DFT results

low-density amorphous InGaZnO4 (4.75 g/cm³), O atom (bonded to 1 In, 1 Ga and 1 Zn; 2.79 Å from the defect) at an O vacancy (charge +2; the missing O was bonded to 1 In, 1 Ga and 1 Zn; nearest metals In at 2.3 Å, Zn at 2.4 Å, Ga at 2.7 Å, Zn at 2.9 Å and Zn at 3.5 Å) by LAK on r²SCAN geometries (remark: such values missed their lab check; a learned potential made the glass; includes a lasting rearrangement of the glass) → C_Q(¹⁷O) 4.01 MHz